Simulation summary

HSE06 on r²SCAN geometries run on a-InGaZnO4 (cooling rate 3 K/ps), O atom (bonded to 3 Ga; 2.98 Å from the defect) at an O vacancy (charge 0; the missing O was bonded to 1 In and 2 Ga; nearest metals Ga at 1.5 Å, Ga at 1.7 Å, In at 2.4 Å, In at 3.2 Å and Ga at 3.6 Å) (remark: such values missed their lab check; a learned potential made the glass) finished: ¹⁷O quadrupolar coupling constant C_Q = 6.38 MHz
LAK on r²SCAN geometries run on amorphous multicomponent oxide with In, Ga and Zn cations in a mole ratio of 1:4:1, O atom (bonded to 3 Ga at 1.81 to 1.98 Å), undefected host, quenched structure no. 1 (remark: such values missed their lab check; a learned potential made the glass; the sign means little, as η is near 1) finished: ¹⁷O quadrupolar coupling constant C_Q = 3.90 MHz
LAK on r²SCAN geometries run on amorphous multicomponent oxide with In, Ga and Zn cations in a mole ratio of 4:2:3, O atom (bonded to 2 In, 1 Ga and 1 Zn at 1.96 to 2.14 Å), undefected host, quenched structure no. 6 (remark: such values missed their lab check; a learned potential made the glass) finished: ¹⁷O quadrupolar coupling constant C_Q = 1.70 MHz
r2SCAN run on amorphous multicomponent oxide with In, Ga and Zn cations in a mole ratio of 2:3:1, O atom (bonded to 2 In and 1 Ga; 3.62 Å from the defect) at an O vacancy (charge +2; the missing O was bonded to 1 In, 1 Ga and 1 Zn; nearest metals In at 2.8 Å, Zn at 2.9 Å, Ga at 3.1 Å, In at 3.3 Å and Ga at 3.5 Å) (remark: such values missed their lab check; a learned potential made the glass; includes a lasting rearrangement of the glass) finished: ¹⁷O quadrupolar coupling constant C_Q = 5.16 MHz, EFG tensor asymmetry = 0.50
r2SCAN run on amorphous multicomponent oxide with In, Ga and Zn cations in a mole ratio of 3:1:1, O atom (bonded to 2 In and 1 Ga; 3.73 Å from the defect) at an O vacancy holding one H (charge -1; as H on metal; the missing O was bonded to 3 In and 1 Ga; nearest metals Ga at 1.4 Å, In at 2.0 Å, In at 2.5 Å, In at 3.6 Å and Ga at 3.9 Å) (remark: such values missed their lab check; a learned potential made the glass; metals trap two of the electrons, and in HSE06 such forms are almost never as stable as charge +1) finished: ¹⁷O quadrupolar coupling constant C_Q = 5.34 MHz, EFG tensor asymmetry = 0.37
LAK on r²SCAN geometries run on amorphous multicomponent oxide with In, Ga and Zn cations in a mole ratio of 1:2:1, O atom (bonded to 3 Ga and 1 Zn at 1.92 to 2.06 Å), undefected host, quenched structure no. 1 (remark: such values missed their lab check; a learned potential made the glass) finished: ¹⁷O quadrupolar coupling constant C_Q = 2.81 MHz
HSE06 on r²SCAN geometries run on amorphous Ga-Zn oxide (Ga:Zn = 1:2), O atom (bonded to 4 Zn; 3.82 Å from the defect) at interstitial H (charge -1; as H on metal; nearest metals Zn at 1.7 Å, Zn at 1.7 Å, Zn at 2.8 Å, Ga at 2.8 Å and Zn at 3.1 Å) (remark: such values missed their lab check; a learned potential made the glass; usually not the lowest form at this charge) finished: ¹⁷O quadrupolar coupling constant C_Q = 2.49 MHz
r2SCAN run on amorphous gallium zinc oxide with an atomic Ga:Zn ratio of 1:1, O atom (bonded to 4 Zn; 2.76 Å from the defect) at interstitial H (charge -1; as H on metal; nearest metals Zn at 1.7 Å, Zn at 1.8 Å, Ga at 2.5 Å, Zn at 3.1 Å and Ga at 3.3 Å) (remark: such values missed their lab check; a learned potential made the glass; usually not the lowest form at this charge) finished: ¹⁷O quadrupolar coupling constant C_Q = 1.12 MHz, EFG tensor asymmetry = 0.67
LAK on r²SCAN geometries run on amorphous In2O3, O atom (bonded to 3 In at 2.11 to 2.13 Å), defect-free, quenched sample 3 (remark: such values missed their lab check; a learned potential made the glass) finished: ¹⁷O quadrupolar coupling constant C_Q = 2.39 MHz
r2SCAN run on amorphous Ga2O3, O atom (bonded to 3 Ga; 3.12 Å from the defect) at an O vacancy (charge 0; the missing O was bonded to 2 Ga; nearest metals Ga at 1.3 Å, Ga at 1.6 Å, Ga at 3.0 Å, Ga at 3.5 Å and Ga at 3.7 Å) (remark: such values missed their lab check; a learned potential made the glass; includes a lasting rearrangement of the glass) finished: ¹⁷O quadrupolar coupling constant C_Q = 5.35 MHz, EFG tensor asymmetry = 0.39
LAK on r²SCAN geometries run on amorphous multicomponent oxide with In, Ga and Zn cations in a mole ratio of 5:1:3, O atom (bonded to 2 In and 2 Zn; 3.56 Å from the defect) at an O vacancy holding two H (charge +2; as one H on metal and a hydroxyl; the missing O was bonded to 2 In and 1 Zn; nearest metals In at 2.0 Å, In at 2.1 Å, Zn at 2.3 Å, In at 3.2 Å and Zn at 3.3 Å) (remark: such values missed their lab check; a learned potential made the glass) finished: ¹⁷O quadrupolar coupling constant C_Q = -2.31 MHz
HSE06 on r²SCAN geometries run on amorphous indium gallium oxide with an atomic In:Ga ratio of 1:5, O atom (bonded to 1 In and 2 Ga; 2.83 Å from the defect) at interstitial H (charge -1; as H on metal; nearest metals Ga at 1.5 Å, Ga at 2.8 Å, Ga at 3.1 Å, Ga at 3.3 Å and In at 3.4 Å) (remark: such values missed their lab check; a learned potential made the glass; usually not the lowest form at this charge) finished: ¹⁷O quadrupolar coupling constant C_Q = 4.93 MHz